First-principles data

SrS2 (C2/c), neutral S interstitial, 24-atom cell / DFT (r2SCAN) / largest host-atom relaxation distance: 0.478 angstrom
ordered AlP$_{0.25}$As$_{0.75}$ (R3m), point defect V$_{\mathrm{Al}}^{0}$ (site 1 of 4), periodic cell with 32 atoms / DFT (r2SCAN) (remark: doubtful) / largest host-atom relaxation distance: 0.172 angstrom
Na$_{2}$ZnO$_{2}$ (P2$_{1}$/c), point defect O$_{\mathrm{i}}^{0}$, periodic cell with 40 atoms / DFT (r2SCAN) / largest host-atom relaxation distance: 0.388 angstrom
VMoPt4Si6 (Pm), neutral N interstitial, 24-atom cell / DFT (r2SCAN) / largest host-atom relaxation distance: 0.301 angstrom
Nb$_{4}$GaS$_{8}$ (F$\bar{4}$3m), point defect O$_{\mathrm{i}}^{0}$, periodic cell with 26 atoms / DFT-PBEsol / largest host-atom relaxation distance: 0.705 angstrom
ordered Hf$_{0.5}$Ti$_{0.5}$Se$_{1.5}$Te$_{0.5}$ (P2$_{1}$/m), point defect Se$_{\mathrm{i}}^{0}$, periodic cell with 24 atoms / r²SCAN+D3(BJ) / largest host-atom relaxation distance: 1.166 angstrom
Ru$_{5}$CoAl$_{6}$ (P4/mmm), point defect N$_{\mathrm{i}}^{0}$, periodic cell with 24 atoms / DFT (r2SCAN) / largest host-atom relaxation distance: 0.318 angstrom
MgInVCl$_{6}$ (P312), neutral vanadium self-interstitial, periodic cell with 27 atoms / DFT (r2SCAN) / largest host-atom relaxation distance: 3.570 angstrom
Ag$_{2}$In (Pnma), point defect C$_{\mathrm{i}}^{0}$, periodic cell with 24 atoms / DFT (r2SCAN) / largest host-atom relaxation distance: 0.183 angstrom
ScHf$_{2}$Ga$_{9}$ (P4/mmm), point defect Sc$_{\mathrm{i}}^{0}$, periodic cell with 48 atoms / DFT (r2SCAN) / largest host-atom relaxation distance: 0.547 angstrom
K$_{6}$MnTe$_{4}$ (P6$_{3}$mc), point defect Mn$_{\mathrm{Te}}^{0}$ (7-fold site), periodic cell with 44 atoms / DFT (r2SCAN) / largest host-atom relaxation distance: 0.372 angstrom
SnSSe (P3m1), point defect Se$_{\mathrm{S}}^{0}$ (site 3 of 4), periodic cell with 36 atoms / r²SCAN+D3(BJ) / largest host-atom relaxation distance: 0.044 angstrom
ScCu$_{6}$O$_{8}$ (Fm$\bar{3}$m), point defect Sc$_{\mathrm{i}}^{0}$, periodic cell with 30 atoms / DFT (r2SCAN) / largest host-atom relaxation distance: 3.020 angstrom
Mg$_{14}$InBi (P$\bar{6}$m2), point defect He$_{\mathrm{i}}^{0}$, periodic cell with 48 atoms / DFT (r2SCAN) / largest host-atom relaxation distance: 0.313 angstrom
Ge$_{3}$Si$_{8}$C (Cm), point defect V$_{\mathrm{Ge}}^{0}$ (next to 1 C), periodic cell with 36 atoms / DFT (r2SCAN) / largest host-atom relaxation distance: 1.161 angstrom
NaAg2SbBr6 (R3), neutral Cu interstitial, 30-atom cell / DFT (r2SCAN) / largest host-atom relaxation distance: 0.601 angstrom
La$_{2}$SnI$_{2}$ (P$\bar{3}$m1), point defect Ar$_{\mathrm{i}}^{0}$, periodic cell with 35 atoms / r²SCAN+D3(BJ) / largest host-atom relaxation distance: 0.194 angstrom
CrTi$_{2}$NbN$_{4}$ (R3m), point defect N$_{\mathrm{i}}^{0}$, periodic cell with 32 atoms / DFT (r2SCAN) / largest host-atom relaxation distance: 0.261 angstrom
orthorhombic La$_{2}$CoO$_{4}$, point defect V$_{\mathrm{O}}^{0}$ (6-fold site), periodic cell with 28 atoms / DFT (r2SCAN) / largest host-atom relaxation distance: 0.222 angstrom
Ba$_{5}$Ag$_{2}$Sn (Fmmm), point defect V$_{\mathrm{Ag}}^{0}$ (site 1 of 2), periodic cell with 32 atoms / DFT (r2SCAN) / largest host-atom relaxation distance: 0.101 angstrom
Pt$_{5}$Cu$_{7}$ (C2/m), point defect O$_{\mathrm{i}}^{0}$, periodic cell with 36 atoms / DFT (r2SCAN) / largest host-atom relaxation distance: 0.332 angstrom
Li2HgHF6 (C2/m), neutral Li interstitial, 30-atom cell / DFT (r2SCAN) / largest host-atom relaxation distance: 0.306 angstrom
ordered Na$_{2}$AgP$_{0.5}$Sb$_{0.5}$ (Amm2), point defect V$_{\mathrm{Sb}}^{0}$, periodic cell with 32 atoms / DFT (r2SCAN) / largest host-atom relaxation distance: 0.245 angstrom
Zr$_{2}$FeAl$_{3}$ (R$\bar{3}$m), point defect V$_{\mathrm{Fe}}^{0}$, periodic cell with 24 atoms / DFT (r2SCAN) / largest host-atom relaxation distance: 0.070 angstrom